Calculated properties

crystal & space group & functional & effective mass of electrons [m_0] \\
\hline
triclinic C$_{18}$H$_{10}$O$_4$ & P-1 & r2SCAN+rVV10 & 1.50 \\
tetragonal CaAg$_2$ZrF$_8$ & I-4 & r2SCAN meta-GGA & 0.66 \\